First-principles data

## LiAg4Cu in Amm2
LDA results
DOS near E_F (about ±0.4 eV): 0.290 states/eV per atom

## Cu2Au6In in Immm
HISS results
DOS near E_F (about ±0.4 eV): 0.236 states/eV per atom

## TaCo4Cu in F-43m, lithium incorporated on the copper sublattice, 1-in-4 replacement
LDA results
DOS near E_F (about ±0.4 eV): 1.506 states/eV per atom
spin polarization near the Fermi level: -14.51 %
total spin moment m_s of the cell: 3.262 μB
largest local magnetic moment (spin contribution): 0.293 μB

## Ti3SiO in Cmcm, N substituting for O, 1 in 6
PBEsol results
DOS near E_F (about ±0.4 eV): 0.533 states/eV per atom

## Nb4MoGe3 in C2/c, neutral germanium antisite on the molybdenum site, 32-atom host supercell
HSE06 results
DOS near E_F (about ±0.4 eV): 0.430 states/eV per atom

## beta-Nb2C, titanium incorporated on the niobium sublattice, 1-in-18 replacement
PBEsol results
DOS near E_F (about ±0.4 eV): 0.531 states/eV per atom

## Ti3Ta2Nb2N7 in Cm, neutral Ti vacancy (site 1 of 3), 42-atom cell
HSE03 results
DOS near E_F (about ±0.4 eV): 0.370 states/eV per atom

## Ta7GeCo4 in Cm, middle pair
HSE06 results
remark: doubtful: the average over energy may be far from the value at the Fermi level itself, and can even change the other way
DOS near E_F (about ±0.4 eV): 0.620 states/eV per atom

## AgZnGa in P3m1, aluminum incorporated on the gallium sublattice, 1-in-9 replacement
r2SCAN+SOC results
remark: doubtful
DOS near E_F (about ±0.4 eV): 0.328 states/eV per atom

## MoAl5 in R-3c, zinc incorporated on the molybdenum sublattice, 25% Zn substitution
r2SCAN+SOC results
DOS near E_F (about ±0.4 eV): 0.348 states/eV per atom

## NiAl3 in Pnma, Fe substituting for Al (3-fold site), 8.33% Fe
PBEsol results
DOS near E_F (about ±0.4 eV): 0.297 states/eV per atom

## ZrFe4Al8 in C2/m, neutral vacancy on the aluminum sublattice (12-fold site), 26-atom host supercell
HSE06 results
DOS near E_F (about ±0.4 eV): 0.342 states/eV per atom
spin polarization near the Fermi level: -19.36 %
total spin moment m_s of the cell: 18.22 μB
largest local magnetic moment (spin contribution): 2.630 μB

## ZrIrGa5 in P4/mmm, germanium incorporated on the gallium sublattice (12-fold site), 1-in-20 replacement
BEEF-vdW results
DOS near E_F (about ±0.4 eV): 0.410 states/eV per atom

## CaGaSn in P63/mmc, neutral vacancy on the calcium sublattice (next to 6 Sn), 36-atom host supercell
r2SCAN results
DOS near E_F (about ±0.4 eV): 0.154 states/eV per atom

## YScB4 in P6/mmm, zirconium incorporated on the yttrium sublattice, 1-in-9 replacement
LDA results
DOS near E_F (about ±0.4 eV): 0.317 states/eV per atom

## Fe3Al in Fm-3m, Cr substituting for Fe (next to 8 Fe), 1 in 24
PBEsol results
remark: doubtful
DOS near E_F (about ±0.4 eV): 1.068 states/eV per atom
spin polarization near the Fermi level: -13.10 %
total spin moment m_s of the cell: 39.31 μB
largest local magnetic moment (spin contribution): 2.404 μB